Within ωB97M-V/SMD//B3LYP-D4 with 12 explicit outer waters, the aqueous [NbO(C₃H₂O₄)(C₃H₃O₄)(H₂O)₂] complex (pentagonal bipyramidal, singlet, ligand bound by 4 carboxyl O, protonated at carboxyl O; ligand, in any protonation state: malonate) is found to have a Σq_IAO(outer H2O) of 0.18 e.
Within optB88-vdW on rev-vdW-DF2 geometries, an ordered monolayer of the amine C4H11N (R-NH2 → RNH2*, R = butyl) on bare Re(0001) (5.08 molecules per nm², 1 per cell) (remark: not checked against measurements) is found to have a reaction energy per molecule relative to the uncoated surface and gas-phase molecules (negative = favorable) of -1.30 eV.
Within r2SCAN on HSE06 geometries, Li on Mg's site next to Na on Mg's site in MgO [Fm-3m] (charge 0, spin 1, about C2v symmetry, nucleus: O with 5 Mg at 2.07 to 2.13 Å and 1 Li at 2.11 Å, 3.02 Å from the atom with the most spin, mean of 2 alike) (remark: HSE06, which gave the structure, may spread the hole too far; in a test radical the isotropic part was over 25% off the all-electron value) is found to have an isotropic ¹⁷O hyperfine constant A_iso of -7.36 MHz and a ¹⁷O anisotropic hfi parameter (A∥ − a)/2 of -6.92 MHz.
the P_Mo substitutional defect at the metastable tetragonal MoSi₂(110)∥α-quartz SiO₂(0001) coincidence interface with O-terminated quartz (most favorable segregation site, 1 solute per 1.59 nm², supercell with 9:7 surface cells, rotation angle 19°, in-plane strains in SiO₂ of 4.4% and 4%) was studied in r²SCAN (remark: an idealized interface, with no sites tried inside the SiO2; the partner has distorted; the clean interface may be only metastable; the host has moments that may be an artifact), where its shortest P–Mo interatomic distance involving the solute equals 2.52 Å, its shortest P–Si interatomic distance involving the solute equals 2.59 Å, its shortest P–O interatomic distance involving the solute equals 3.40 Å, its net Bader charge of the P solute equals -0.66 e and its V_Vor(P solute) equals 16.3 Å^3.
Tungsten replacing niobium at the pure screw (1/2)⟨111⟩ dislocation in Nb [Im3̄m, no. 229] (1/2⟨111⟩ dislocation, line along ⟨111⟩, one defect every 8.5 Å along the dislocation) was studied in PBEsol, where its nearest-neighbor distance of W at the dislocation core equals 2.71 Å, its Löwdin charge on W at the dislocation core equals 0.12 e, its lowest-energy site to core center distance equals 8.9 Å and its Voronoi excess volume of its most favourable core site before segregation equals -0.6 %.
AlCl₃(ads) → AlCl₂(ads) + Cl(ads) on Me-amd-precovered (3.0 nm⁻²) Al/Ni-terminated NiAl(110) (1.64 nm² cell, Me-amd: N,N'-dimethylacetamidinate) was studied in harmonic transition-state theory on optB88-vdW//rev-vdW-DF2 (remark: the same calculation in rev-vdW-DF2 missed its lab check on clean surfaces' barriers; may be too fast, as any rise to the separated fragments isn't counted), where its log10 k_fwd (s⁻¹) at 200 °C equals 10.5, its log10 k_fwd (s⁻¹) at 300 °C equals 10.9 and its log10 k_fwd (s⁻¹) at 400 °C equals 11.1.
Vacancy-mediated migration of In in ZrC [Fm3̄m, no. 225] (substitutional on the C site, paired with V_C) was studied in optB86b-vdW on r2SCAN geometries (remark: the same calculation in r2SCAN missed its lab check), where its activation energy of diffusion at a fixed vacancy concentration equals 3.32 eV.
Within HSE06 on r2SCAN geometries, an O atom (bonded to 2 Ga and 1 Zn; 3.79 Å from the defect) at an O vacancy with one H 2.4 Å away (charge -1; as H on metal; the missing O was bonded to 3 Ga; the metals nearest to the vacant site are Ga at 1.5 Å, Ga at 1.7 Å, Ga at 2.1 Å, Ga at 3.1 Å and Zn at 3.4 Å) in a-GaZnO (Ga:Zn = 5:1) (remark: such values missed their lab check; a learned potential made the glass; metals trap two of the electrons) is found to have a ¹⁷O C_Q of 6.10 MHz.
an O dangling bond (backed by one Si) near the interface of SiO2 on Si0.5Ge0.5(001) strained to Si (5.3 Å into the amorphous SiO2 from interface 1, total charge 0, reaction: O-H + H′2 → O-H′ + HH′) was studied in r2SCAN + transition-state theory with a kT/h prefactor (remark: one path at one site in one model; the products have a lower arrangement; the same calculation in HSE06 missed its lab check), where its log10 of the ZPE-corrected reverse rate constant in s⁻¹ at 125 °C equals -22.2 and its log10 of the ZPE-corrected reverse rate constant in s⁻¹ at 400 °C equals -7.6.
the reaction Rh(CH2CHCHCH2)(Cp)* + O* → Rh(cyclo[CCHCHCHCH])(CH2CHCHCH2)* + OH* on Rh(211) was studied in harmonic transition-state theory on rev-vdW-DF2 (remark: this method missed its lab check on barriers; an adsorbate's ring lies on the surface, and has nearly left its metal; DFT didn't follow the whole path), where its log10(k_rev/s⁻¹) at 300 °C, per site at unit coverages equals -9.8.
an Ta atom dissolved interstitially in amorphous SiO₂ (mean of per-cell minimum-energy sites) was studied in HSE06 on r2SCAN geometries (remark: not checked against measurements; a learned potential made the glass), where its (3+/2+) CTL above the VBM equals 1.99 eV, its (2+/+) CTL above the VBM equals 3.00 eV and its (+/0) CTL above the VBM equals 4.21 eV.
*CH₃CH₂I → *CH₃CHI + *H on Mo(110) predosed with chlorine to 8.9 atoms nm⁻² (1.12 nm² surface supercell) was studied in rev-vdW-DF2 (remark: this method missed its lab check on clean surfaces' barriers; the layer rearranges into a higher form than its reference, and a lower one may exist), where its activation energy from the adsorbed reactant equals 1.90 eV, its reverse activation barrier from the separately adsorbed products equals 0.47 eV and its transition-state energy relative to the gas-phase reactant equals 1.57 eV.
The N–C complex (N(Si)–Cᵢ) in Si-I (net spin moment: 1 μB for charge 0, 0 μB for charge -1) was studied in HISS (remark: such barriers missed their lab check, and real ones can be far lower), where its Eb,n (classical, CC diagram, q = 0 before capture) equals 0.01 eV, its Marcus barrier height for electron trapping at the defect with charge 0 equals 0.01 eV and its hole capture barrier from Marcus theory (initial charge state -1) equals 1.63 eV.
Within r²SCAN, Mn replacing Ti at the Si-terminated 3C-SiC(111)/C54 TiSi₂(001) coincidence interface (substitutional on Ti, 1.2 Å off the interface plane, area per solute 0.59 nm², surface cells matched 3:7, θ = 10.7°, ε(SiC) = 1.6% and 1%, a < b < c convention) (remark: not checked against measurements; an idealized interface, with no sites tried inside the SiC) is found to have an energy change on moving the solute from a substitutional site in bulk TiSi₂ to the segregation site of -0.76 eV.
interstitial H in amorphous In-Si-Zn oxide (In:Si:Zn = 3:1:2) (145-atom sample no. 1, Fermi level at the conduction band minimum, against ½H2) was studied in HSE06 (remark: a learned potential made the glass; not checked against measurements; includes a lasting rearrangement of the glass), where its formation energy of a hydroxyl with two nearby trapped electrons at the most stable site in charge state -1 equals 0.45 eV.
Within HSE06 ΔSCF on r2SCAN+rVV10 geometries, a C atom (in C2H6N; bonded to 3 H and N; one of 2 alike) of the adsorbed product of the step SiH(NMe2)3 → SiH(NMe2)2* + NMe2* on bare Ge(100), with buckled dimers (p(2×2)) (coverage 0.78 per nm²) (remark: not checked against measurements; the product may have lower forms) is found to have a C 1s XPS chemical shift vs. gas-phase SiH[N(CH3)2]3 (C bonded to 3 H and N) of -1.13 eV.
Within r²SCAN, an In atom (bonded to 5 O; 2.88 Å from the defect) at an O vacancy holding two H (charge +2; as one H on metal and a hydroxyl; the missing O was bonded to 2 In and 2 Zn; nearest metals Zn at 2.2 Å, In at 2.2 Å, Zn at 2.3 Å, In at 2.6 Å and In at 2.9 Å) in a-InZnO (In:Zn = 2:1) (remark: such values missed their lab check, which had only other elements; a learned potential made the glass; includes a lasting rearrangement of the glass) is found to have a C_Q(¹¹⁵In) of -295 MHz and a quadrupole asymmetry parameter η of 0.89.
Within PBEsol on r2SCAN geometries, vacancy-mediated migration of Sn in TaN [P6̄m2, no. 187] (N-site species + V_N pair, chemical-potential range cut off by elemental precipitation or spontaneous vacancies, stability against other compounds not imposed) (remark: the same calculation in r2SCAN missed its lab check; may not be converged with the cell's size; a structure wasn't relaxed in its final electronic state; diffusion in real samples may be far faster) is found to have an Ea for diffusion, equilibrium cv, Ta-rich of 6.06 eV and an Ea for diffusion, equilibrium cv, N-rich of 8.73 eV.
Within LAK + defect scattering theory, the N–vacancy complex (Nᵢ–Vac(Cu)) in CuAl₂ [I4/mcm, no. 140] (remark: not checked against measurements) is found to have a direction-averaged residual resistivity per atomic percent in the dilute limit of 13.3 μΩ cm per at.%.
The Sr–W complex (Sr(Hf)–W(Hf)) in monoclinic HfO₂ [P2₁/c, no. 14] (charge -1, spin 1/2, about C1 symmetry, nucleus: Hf with 7 O at 2.06 to 2.26 Å, 3.45 Å from the atom with the most spin) was studied in HSE06 (remark: hardly checked against measurements for such a metal; the isotropic part lacks core polarization), where its ¹⁷⁷Hf A-tensor eigenvalue of smallest magnitude equals 6.92 MHz, its intermediate-magnitude principal value of the ¹⁷⁷Hf hyperfine tensor equals 7.45 MHz and its ¹⁷⁷Hf A-tensor eigenvalue of largest magnitude equals 7.52 MHz.
Within harmonic transition-state theory on r2SCAN+rVV10//rev-vdW-DF2, *CH₃OH → *CH₃O + *H on CO*-precovered Ir(211), 9.1 CO* nm⁻² (1.09 nm² surface supercell) (remark: the same calculation in rev-vdW-DF2 missed its lab check on clean surfaces' barriers) is found to have a log10 k_fwd (s⁻¹) at 200 °C of 5.4, a log10 k_fwd (s⁻¹) at 300 °C of 6.6, a log10 k_fwd (s⁻¹) at 400 °C of 7.5 and a log10(k_rev/s⁻¹) at 300 °C, per site at unit coverages of 9.4.
the aqueous oxidation of the Si-P bond of Si(OH)3-PH2 (a cluster model of phosphorus-doped silicon) by HO2⁻ (1 M etchant, +3 explicit H2O, multi-step oxidation) was studied in ωB97M-V/C-PCM//B3LYP-D4 (remark: this method missed its lab check; the change with temperature is unreliable), where its log10 k (Eyring, per bond, k in s⁻¹, 80 °C, 1 M etchant) equals 4.5.
a shorted capacitor of polar (Pca21) Hf0.5Zr0.5O2 (001) on Ti-ended TiN(111) and under RuAl(110) (8 cation planes thick, ordered alloy, rock-salt TiN and CsCl-type RuAl strained to fit the film, abrupt single-domain model, polarization counted from cubic fluorite, at the top electrode) was studied in PBEsol on r2SCAN+rVV10 geometries (remark: the same calculation in r2SCAN+rVV10 missed its lab check; includes any change in the interface's bonding), where its Φn(P away from electrode) − Φn(P toward electrode) equals -0.31 eV.
Antisite N on the O sublattice (N(O)) in Si₂N₂O [Cmc2₁, no. 36] (overall spin moment 2 μB when the defect charge is +1, 1 μB when it is 0, metastable arrangement when it is 0) was studied in HISS (remark: such values missed their lab check), where its vertical PL energy, conduction band electron captured by the defect at q = +1 equals 5.47 eV and its vertical valence-band-to-defect transition energy, initial charge +1 equals 1.96 eV.
Within r²SCAN, Ir on Al's site in GaAl3P4 [P-43m] (an ordered alloy) (remark: the spin is unsure) is found to have a number of unpaired spins in charge state +2 of 0.0, a number of unpaired spins in charge state +1 of 1 and a local magnetic moment on the Ir atom in charge state +1, within its PAW sphere of 0.36 μB.
An F atom (in a molecule with no bond to the surface; bonded to C; one of 3 alike) of intact adsorbed CF3COOH on trimethylsilylated α-cristobalite SiO₂(101) (2.4 OSiMe3/nm², 2.4 OH/nm²) (0.61 nm⁻² coverage) was studied in HSE06 ΔSCF on r2SCAN+rVV10 geometries (remark: not checked against measurements; one of several forms of this termination; at best metastable, as a reacted form is lower), where its F 1s XPS chemical shift referenced to the F atom bonded to C in the free CF₃COOH molecule equals -1.12 eV.
the reactant complex of the gas-phase ligand exchange MoH2Cp2 + Al(N(CH3)2)3 → MoH(N(CH3)2)Cp2 + AlH(N(CH3)2)2 (spin-zero state) was studied in r2SCAN-D4//ωB97X-D3(BJ) (remark: not checked against measurements), where its enthalpy minus the summed enthalpies of the isolated reactants, all at 298 K equals -51.3 kJ/mol.
Within r2SCAN+rVV10, monoclinic HfO₂, space group P21/c, doped with erbium (6.25% of cation sites) and containing 1.56% compensating oxygen vacancies (in-plane lattice fixed to the polar phase's (111) plane at +2% biaxial strain, most stable orientation of this phase, one Hf₃₀Er₂O₆₃ special quasirandom structure) (remark: not checked against measurements) is found to have an energy relative to the polar orthorhombic Pca2_1 film of -1.7 meV per formula unit.
C_O + H near the interface of amorphous HfO₂ on amorphous InGaZnO₄ (depth in a-InGaZnO₄ = 1.0 Å, relative to interface 2) was studied in TASK (remark: one site in one model; one charge is only metastable; the glass itself may hold the carrier; includes a wider rearrangement of the stack; the same calculation in HSE06 missed its lab check), where its +3/+2 trap level above the valence band edge of amorphous InGaZnO₄ equals 2.69 eV.
Within HSE06 on r2SCAN geometries, a Ga atom (neighbours O at 1.81, 1.83, 1.84 and 1.89 Å; nearest metal In at 2.97 Å; 2.3 Å from the defect) at an O vacancy (charge +2; the missing O was bonded to 1 In and 2 Ga; nearest metals Ga at 2.2 Å, Ga at 2.3 Å, In at 2.5 Å, Ga at 2.8 Å and Ga at 3.6 Å) in a-InGaO (In:Ga = 1:1) (remark: such values missed their lab check; a learned potential made the glass) is found to have a ⁷¹Ga quadrupolar coupling constant C_Q of -21.8 MHz and a quadrupole asymmetry parameter η of 0.81.
The reaction Si-O + CH3OH → Si-OCH3 + H-O of one molecule with one Si-O bond in porous organosilicate glass (SiCOH) with two methyl groups to three Si (modelled as Si27C18O45H54) (at one 1.62 Å bond picked as typical, with the attacked Si bonded to 3 O and 1 C, and the leaving O to 2 Si at an angle of 150° to the bond) was studied in r2SCAN+rVV10 (remark: the glass is a bond-switching model), where its zero-point energy correction to the pre-reaction complex energy (relative to the free gas and the empty glass) equals 0.03 eV, its change in zero-point energy from the isolated gas molecule and empty glass to the transition state equals -0.05 eV and its zero-point energy correction to the reaction energy (relative to the free gas and the empty glass) equals 0.05 eV.
A Fe atom occupying a Si lattice site (Fe(Si)) in 4H-SiC (4H structure, defect on Si_h with net charge +2 and 2 unpaired electrons) was studied in PBEsol (remark: from a small supercell, whose images affect the defect strongly; sensitive to a small gap between the defect's levels), where its on-site IFC of Fe (softest axis) equals 23.0 eV/Å², its intermediate principal on-site spring constant k_mid of iron equals 23.0 eV/Å² and its on-site IFC of Fe (stiffest axis) equals 23.1 eV/Å².